DFT results

Task: estimate the r²SCAN result for Ga4P3N in P3m1 (remark: doubtful: it includes the strain energy of another functional's geometry).
Answer: formation energy -0.4 eV per atom

Task: estimate the r²SCAN+rVV10 result for FeCoMn2 intermetallic in F-43m (remark: doubtful).
Answer: formation energy 0.0 eV per atom

Q: What does WC give for Si5C in Imm2 (remark: doubtful: it includes the strain energy of another functional's geometry)?
A: The formation energy is 0.1 eV per atom.

Q: What does LDA give for In4P2AsSb in Pmm2?
A: The formation energy is -0.2 eV per atom.

Q: What does rVV10 give for ordered Ge0.75Si0.25O2 in P2/m (remark: doubtful: it includes the strain energy of another functional's geometry)?
A: The formation energy is -2.0 eV per atom.

Task: estimate the PET-OMAD-S (machine-learned potential) result for ordered Sn0.25Si0.75C in P3m1.
Answer: formation energy 0.1 eV per atom

Task: estimate the r²SCAN result for Sr3CrN3 (strontium chromium nitride) in P63/m.
Answer: formation energy -1.0 eV per atom

Q: What does PBEsol give for AgS (silver sulfide) in C2/c?
A: The formation energy is 0.0 eV per atom.